Q: What does DFT-LDA give for NbTa2Ge2Si4 [C222] (remark: doubtful: it includes the strain energy of another functional's geometry)?
A: The enthalpy of formation is -0.50 eV per atom.

Task: estimate the PET-MAD-S 1.6 (machine-learned potential) result for ordered CdPbSe0.5S1.5 [C2, no. 5].
Answer: enthalpy of formation -0.68 eV per atom

Task: estimate the r²SCAN result for SrV2O6 [C2/m].
Answer: enthalpy of formation -2.77 eV per atom

Task: estimate the SevenNet-0 (machine-learned potential) result for Mn3WV8 [P-4m2, no. 115].
Answer: enthalpy of formation 0.09 eV per atom

Task: estimate the rev-vdW-DF2 result for PbCl3 [Fm-3m] (remark: doubtful: it includes the strain energy of another functional's geometry).
Answer: enthalpy of formation -0.83 eV per atom

Q: What does r2SCAN+rVV10 give for ordered HfS1.5Se0.5 [Pm, no. 6]?
A: The enthalpy of formation is -1.80 eV per atom.

Q: What does SCAN give for ordered W0.5Mo0.5Si0.5Ge1.5 [Cm, no. 8] (remark: doubtful: it includes the strain energy of another functional's geometry)?
A: The enthalpy of formation is -0.12 eV per atom.

Task: estimate the MACE-MPA-0 (machine-learned potential) result for ZrRhNiGa [F-43m].
Answer: enthalpy of formation -0.65 eV per atom

Task: estimate the PET-MAD-S 1.6 (machine-learned potential) result for CsLiZnF6 [P312, no. 149].
Answer: enthalpy of formation -2.18 eV per atom

Q: What does r2SCAN+SOC give for MgRuIrGa [F-43m]?
A: The enthalpy of formation is -0.29 eV per atom.

Task: estimate the r2SCAN+D3(BJ)-ATM result for ZnGa6SiN8 [P-42m, no. 111].
Answer: enthalpy of formation -0.71 eV per atom

Q: What does DFT-LDA give for AgHg2InTe4 [I-42m, no. 121] (remark: doubtful: it includes the strain energy of another functional's geometry)?
A: The enthalpy of formation is -0.17 eV per atom.

Task: estimate the r²SCAN result for CaPtAu2 [P4/mmm, no. 123].
Answer: enthalpy of formation -0.61 eV per atom

Task: estimate the GGA-PBEsol result for FrRbLuInI6 [F-43m, no. 216].
Answer: enthalpy of formation -1.38 eV per atom

Q: What does r2SCAN+SOC give for ordered Lu2Pt2Al0.5Ga0.5 [C2/m, no. 12]?
A: The enthalpy of formation is -1.21 eV per atom.

Task: estimate the HSE result for Mg3Y3PtSi2 [P-62m, no. 189] (remark: doubtful: it includes the strain energy of another functional's geometry).
Answer: enthalpy of formation -0.88 eV per atom